{"compound": "Al12CdMg16", "space_group": "I-43m", "method": "r2SCAN", "formation energy per atom [eV per atom]": 0.0}